Simulation summary

Sr2LuBiO6 (C2/m) by r²SCAN0 → calculated E<sub>g</sub> 4.63 eV
In<sub>4</sub>Se<sub>3</sub>S<sub>2</sub> (C2/m) by r2SCAN → calculated E<sub>g</sub> 0.00 eV
AgBaScSe₂Te (Cmc2₁) by DD-PBE0 → calculated E<sub>g</sub> 1.56 eV
Mo<sub>2</sub>Ta<sub>2</sub>C<sub>3</sub> (C2/m) by PBEsol → calculated E<sub>g</sub> 0.00 eV
Cs<sub>2</sub>CuAuBr<sub>6</sub> (I4/mmm) by PBEsol (remark: doubtful: two programs disagree under PBEsol) → calculated E<sub>g</sub> 0.49 eV
ordered Sn<sub>0.125</sub>Ge<sub>0.125</sub>Si<sub>0.75</sub> (Pm), +2.25% [100]/[001] shear strain by LDA → calculated E<sub>g</sub> 0.00 eV
CaSnPbTe<sub>3</sub> (Imm2) by GW (G₀W₀@r²SCAN) → calculated E<sub>g</sub> 1.33 eV
Tl<sub>4</sub>H<sub>4</sub>Te<sub>3</sub>Se (P1) by HSE06+D3 → calculated E<sub>g</sub> 0.93 eV
ordered Mg<sub>0.75</sub>Zn<sub>0.25</sub>O (Cmmm), pressure: 8 GPa by DD-r²SCANH → calculated E<sub>g</sub> 7.26 eV
LiCa<sub>2</sub>NSe (P4/mmm) by HSEsol → calculated E<sub>g</sub> 1.81 eV
NiIrCo<sub>2</sub> (F222) by LDA → calculated E<sub>g</sub> 0.00 eV
NaO2Cl (C2/c) by PBEsol+D3(BJ) → calculated E<sub>g</sub> 2.36 eV